[TASK] O vacancy with added NH near the interface of amorphous HfO2 on amorphous In2O3, 0.6 Å into the amorphous In2O3 from interface 1 (remark: one site in one model; a metastable level in HSE06; the glass itself may hold the carrier; includes a wider rearrangement of the stack; the same calculation in HSE06 missed its lab check): (+2/+1) charge transition level above the a-In2O3 VBM = 1.26 eV